Simulation summary

Ba2ZrTiO6 (space group Amm2) / DFT (PBEsol) / conduction-band effective mass 0.67 m₀
Ba3HfZr2O9 (barium hafnium zirconium oxide) (space group #123) / mBJ / conduction-band effective mass 0.64 m₀
LiInCl4 (space group R-3m) / PBE+D3(BJ) / conduction-band effective mass 0.52 m₀
cristobalite-type boron orthophosphate, uniaxial strain ∥ [110]: -0.5% / DFT (PBE) / conduction-band effective mass 0.58 m₀
lead metastannate (space group #221), P = 5 GPa / LDA (VWN) / conduction-band effective mass 0.27 m₀
ordered MoTe0.75S1.25 (space group #8) / PBE+D3(BJ) / conduction-band effective mass 0.60 m₀
BaGeMoO6 (space group P312) / DFT (PBE) / conduction-band effective mass 0.80 m₀
HfSn2GeO8 (space group Pmmm) / DFT (PBE) / conduction-band effective mass 0.23 m₀
HfSiC2 (space group #156), +3% (0001) biaxial strain, out-of-plane dimension fixed / WC / conduction-band effective mass 0.59 m₀
MgLu2O4 (magnesium lutetium oxide) (space group #139) / TASK / conduction-band effective mass 0.50 m₀
Na5AgF6 (space group P2/m) / DFT-LDA / conduction-band effective mass 0.68 m₀
tetraphosphorus pentasulfide (space group #11), under +5.4% shear between [100] and [010] / rev-vdW-DF2 / conduction-band effective mass 0.81 m₀
ordered Sn0.25Si0.25Ge0.5O2 (space group #12), C2/m-ordered, unlike-pair fraction 33% / DFT (PBE) / conduction-band effective mass 0.23 m₀
ordered W0.5Mo0.5Te2, nanosheet, +1.2% equibiaxial in-plane strain / PBE+rVV10L / conduction-band effective mass 0.40 m₀
cadmoselite (cadmium(II) selenide) / WC / conduction-band effective mass 0.05 m₀ [experiment: electron mass 0.13 m_e (mean value)]
Sn3S2Se4 (space group #156) / LAK / conduction-band effective mass 0.40 m₀
ordered Hf0.75Zr0.25O2 (space group #65) / DFT (PBEsol) (remark: doubtful) / conduction-band effective mass 0.88 m₀
GaAl6P7 (space group Cm), -2% biaxial strain in the (010) plane / r2SCAN meta-GGA / conduction-band effective mass 0.33 m₀
HgHF (space group #216) / DFT (PBEsol) / conduction-band effective mass 0.23 m₀
CuPt-ordered GaP0.5As0.5 / DFT (PBE) / conduction-band effective mass 0.09 m₀
Ge5Si9 (space group #5), +1.6% (001) biaxial strain, out-of-plane dimension fixed / GFN1-xTB (tight binding) / conduction-band effective mass 0.36 m₀
ordered ZnSe0.2Te0.8 (space group #44) / DFT (PBEsol) / conduction-band effective mass 0.08 m₀
Al3In3PAs5 (space group #8), uniaxial strain ∥ [001]: -1.5% / DFT (PBEsol) / conduction-band effective mass 0.06 m₀
cubic barium zirconium oxide, uniaxial strain ∥ [001]: +1.5% / DFT (PBEsol) / conduction-band effective mass 0.48 m₀